DFT results

- wurtzite AlN with Gd on 8.33% of the cation sites, (0001) film at +1% biaxial strain, one quasi-random Al44Gd4N48 cell, uniform polarization reversal through the layered hexagonal structure: HSE06 on r2SCAN+rVV10 geometries (remark: not checked against measurements) polarization switching barrier 351.1 meV per formula unit
- wurtzite Al0.75Sc0.25N with 8.33% La on the cation sublattice, (0001) film, equibiaxial strain -3%, one SQS realization (Al32Sc12La4N48), lowest unconstrained path found for polarization switching in 48 f.u.: r2SCAN+rVV10 (remark: not checked against measurements) polarization switching barrier 58.7 meV per formula unit
- polar orthorhombic (Pca21) HfO2, (101) film, 0% biaxial strain, lowest-barrier unconstrained switching path found, 32 f.u.: PBEsol (remark: not checked against measurements) polarization switching barrier 60.0 meV per formula unit
- ZrO2 (polar orthorhombic Pca2₁) doped with Mn on 3.12% of the cation sublattice and charge-balanced by vacancies on 1.56% of O sites, zero external stress, one special quasi-random Zr31MnO63 cell, domain-wall-free switching with interchange of the spacer and polar layers: r2SCAN+rVV10 (remark: not checked against measurements) polarization switching barrier 42.1 meV per formula unit, energy of the switched state relative to the initial state, with the dopant sites unchanged 17.7 meV per formula unit, ½ΔP on switching, c-axis component 50.6 μC/cm2
- yttrium- and cerium-doped Pca2_1 ZrO2 with the two dopants on 12.5% and 6.25% of the cation sites respectively and 3.12% of the O sites vacant for charge compensation, no applied stress, one quasirandom Zr26Y4Ce2O62 supercell, single-domain homogeneous reversal by way of the T phase (P4_2/nmc): PBEsol (remark: not checked against measurements; the polar phase is strongly distorted; includes an atom's hop to another site) polarization switching barrier 7.3 meV per formula unit, energy of the switched state relative to the initial state, with the dopant sites unchanged 5.5 meV per formula unit, ½ΔP on switching, c-axis component 30.2 μC/cm2
- HfO2 (polar orthorhombic Pca2₁) doped with Cd on 6.25% of the cation sublattice and charge-balanced by vacancies on 3.12% of O sites, no applied stress, one quasirandom Hf30Cd2O62 supercell, single-domain homogeneous reversal by way of the T phase (P4_2/nmc): PBEsol (remark: not checked against measurements; the tetragonal structure is distorted) polarization switching barrier 55.5 meV per formula unit, energy of the switched state relative to the initial state, with the dopant sites unchanged 28.4 meV per formula unit, ½ΔP on switching, c-axis component 46.4 μC/cm2
- polar orthorhombic (Pca21) ZrO2 with Ti on 6.25% of the cation sites, +1% biaxially strained (111) film, disorder represented by a single Zr30Ti2O64 SQS, concerted polarization flip via Pbcm as the oxygens pass between cations from one side of their plane to the other: r2SCAN+rVV10 (remark: not checked against measurements) polarization switching barrier 132.7 meV per formula unit, energy of the switched state relative to the initial state, with the dopant sites unchanged 2.5 meV per formula unit, ½ΔP on switching, c-axis component 71.1 μC/cm2, spontaneous polarization Ps perpendicular to the film plane 41.0 μC/cm2
- polar o-phase HfO2 with Si replacing 6.25% of the cations plane by plane, in adjacent cation planes normal to its b axis, mechanically free Hf30Si2O64 cell, single-domain switching by way of Pbcm, oxygen traversing the cation layers: HSE06 on r2SCAN+rVV10 geometries (remark: not checked against measurements) polarization switching barrier 213.1 meV per formula unit
- w-ZnO with 25% Mg on the cation sublattice, ordered as complete columns parallel to c, no applied stress, Zn36Mg12O48 supercell, polarity inversion in 48 f.u. via the lowest-energy unconstrained route found: r2SCAN+rVV10 (remark: not checked against measurements) polarization switching barrier 61.6 meV per formula unit
- wurtzite Al0.67Sc0.33N with 8.33% B on the cation sublattice, fully relaxed, one Al28Sc16B4N48 SQS, lowest unconstrained polarization switching pathway found for 48 f.u.: LDA (remark: not checked against measurements) polarization switching barrier 50.6 meV per formula unit
- wurtzite GaN with 8.33% Lu on the cation sublattice, stress-free, one Ga44Lu4N48 SQS, homogeneous ferroelectric reversal along the path through the layered-hexagonal nonpolar reference: LDA (remark: not checked against measurements) polarization switching barrier 408.4 meV per formula unit, energy of the switched state relative to the initial state, with the dopant sites unchanged 0.0 meV per formula unit, ½ΔP on switching, c-axis component 131.2 μC/cm2
- Hf0.5Zr0.5O2 (polar orthorhombic Pca2₁) doped with Sc on 6.25% of the cation sublattice and charge-balanced by vacancies on 1.56% of O sites, (001) film, equibiaxial strain +2%, one SQS realization (Hf15Zr15Sc2O63), lowest unconstrained path found for polarization switching in 32 f.u.: HSE06 on r2SCAN+rVV10 geometries (remark: not checked against measurements; the path passes a structure below both polar states) polarization switching barrier 7.0 meV per formula unit